Compound & System & Method & Remark & Result \\
\hline
tBuOH adsorbed on bare CoSi2(111), ending in a Si-Co-Si trilayer & coverage 0.91 per nm², intact & r2SCAN+rVV10 & - & shortest bond from adsorbate O to surface Si 1.88 Å; largest change in C-O bond length on adsorption 0.079 Å; largest change in O-H bond length on adsorption 0.018 Å; largest change in C-C bond length on adsorption -0.016 Å \\
SiMe3(OH) adsorbed on bare NiSi(010), in the setting Pnma, whose b is the shortest axis & coverage 0.89 per nm², intact & rev-vdW-DF2 & the thin slab distorts; the surface is metastable, as it has a lower form & shortest bond from adsorbate O to surface Si 1.84 Å \\